DFT results

| Crystal | Case | Functional | Remark | Barrier height referenced to the adsorbed state [eV] |
|---|---|---|---|---|
| low-cristobalite SiO2(101) with 4.9 single silanol groups per square nanometre | reaction O-AlCl2* + NH3 → O-AlCl(NH2)* + HCl (co-reactant's ligand exchange; following O-H* + AlCl3 → O-AlCl2* + HCl; the grafted Al is bonded to one O and one OH of the surface), 1.63 nm² surface cell | HSE06-D3(BJ)//r²SCAN+rVV10 | r2SCAN+rVV10 missed its lab check on barriers; a higher saddle may lie on the way; no saddle was found | 1.67 |